{"formula": "Li3AgC4", "sg": "R32", "xc": "r²SCAN", "net moment [μB/atom]": 0.00}
{"formula": "RbNbO3 (rubidium niobate)", "sg": "P4mm", "xc": "r2SCAN+U", "net moment [μB/atom]": 0.00}
{"formula": "Eu2AlSiO6", "sg": "Fm-3m", "xc": "r²SCAN", "remark": "the magnetic order is undecided", "net moment [μB/atom]": 1.30}
{"formula": "SmInF6", "sg": "Imma", "xc": "PBE", "remark": "4f moments left out", "net moment [μB/atom]": 0.00}
{"formula": "LiCo2Ga4", "sg": "I4/mmm", "xc": "PBE", "net moment [μB/atom]": 0.00}
{"formula": "Ag3SCl", "sg": "R3", "xc": "r2SCAN+rVV10", "net moment [μB/atom]": 0.00}
{"formula": "FeNi5", "sg": "P6_322", "xc": "r²SCAN", "net moment [μB/atom]": 1.08}
{"formula": "CsAuS2", "sg": "P4/mbm", "xc": "r²SCAN", "net moment [μB/atom]": 0.00}
{"formula": "YAlF6", "sg": "R-3", "xc": "r²SCAN", "net moment [μB/atom]": 0.00}
{"formula": "mixed-valence perovskite CsAuBr3", "xc": "r2SCAN+rVV10", "net moment [μB/atom]": 0.00}
{"formula": "Mn2TiO6", "sg": "Pm", "xc": "r2SCAN+rVV10", "net moment [μB/atom]": 0.00}
{"formula": "CdPd3O4", "sg": "Pm-3n", "xc": "r²SCAN", "net moment [μB/atom]": 0.00}